| compound | space group | system | method | ε(0) | expt. |
|---|---|---|---|---|---|
| PbFCl-type PbFBr | - | at the lattice parameters of PbFCl | DFT (PBEsol) | 24.7 | - |
| Al₂PAs | R3m, no. 160 | under biaxial strain of +2.4% in the (0001) plane, other dimensions fixed | DFT (PBEsol) | 11.4 | - |
| w-boron nitride | - | under biaxial strain of +1.5% in the (0001) plane, other dimensions fixed | DFT (PBEsol) | 6.9 | unstrained BN (cubic): static permittivity 7.1 (polycrystal, 298 K, hot-pressed compact of crystallites, infrared reflectivity oscillator analysis) |
| cubic perovskite CsCaF3 | Pm-3m | - | DFT (PBEsol) | 9.7 | - |